Simulation summary

With r²SCAN, we obtain for La2CoMnO6 (P21/c) a calculated band gap of 0.9 eV.
Calculations on an atomically thin sheet of indium sulfide (Pbam, no. 55) (2-layer stack) with HISS yield a calculated band gap of 2.9 eV. As measured, bulk In2S3 (β, I41/amd) has a band gap of 2.0 eV.
Calculations on iridium monoboride(11-20) surface (P-6m2, no. 187) (film thickness 4.5 Å) with HSE yield a calculated band gap of 0.0 eV.
Calculations on a (010) slab of Y4AlCl5 (yttrium aluminum chloride) (C2/m, no. 12) (film thickness 3.7 Å) with AM05 yield a calculated band gap of 0.2 eV.
With HSE, we obtain for V4GeSiN2(11-20) surface (P-6m2, no. 187) (film thickness 4.4 Å) a calculated band gap of 0.0 eV.
Calculations on Al4InN2P3(11-20) surface (R3m, no. 160) (film thickness 5.5 Å) with r2SCAN+rVV10 yield a calculated band gap of 1.1 eV.
With HSE, we obtain for V5Mo2 (C2/m) a calculated band gap of 0.0 eV.
Calculations on orthorhombic cesium lead chloride (Pnma, no. 62) with GGA-PBEsol yield a calculated band gap of 3.1 eV.
Calculations on Ba2SiO2S2(010) surface (P2_1/m, no. 11) (film thickness 15.1 Å) with HSE yield a calculated band gap of 4.4 eV.
With HSE, we obtain for a (100) slab of BaAu2GaGe (barium gold gallium germanide) (P4/nmm, no. 129) (film thickness 9.2 Å) a calculated band gap of 0.0 eV.
Calculations on a (110)-cut slab of ordered Hg0.5Zn0.5S (~8 Å thick, indexed on the ordered crystal's axes, outermost S replaced by Se) with N12-SX yield a calculated band gap of 2.4 eV.
Calculations on a (100) slab of Mn3Ga2Al intermetallic (Cmmm, no. 65) (film thickness 3.8 Å) with r²SCAN yield a calculated band gap of 0.0 eV.
With HSE, we obtain for a (100) slab of TiNb7 intermetallic (I4/mmm, no. 139) (film thickness 9.2 Å) a calculated band gap of 0.0 eV. Measurements on bulk Nb0.875Ti0.125 (alloy, Im-3m) find a band gap of 0 eV (a metal, no gap).
With HISS, we obtain for a (11-20) slab of YbZn2As2 (ytterbium zinc arsenide) (P-3m1, no. 164) (film thickness 8.3 Å) a calculated band gap of 1.5 eV.
Calculations on BaSrIn4O8 (barium strontium indium oxide) (Pm, no. 6) with GGA-PBEsol yield a calculated band gap of 2.0 eV.
With HSE, we obtain for a (110) slab of Pt2Pd3Cu intermetallic (P4/mmm, no. 123) (film thickness 3.9 Å) a calculated band gap of 0.0 eV.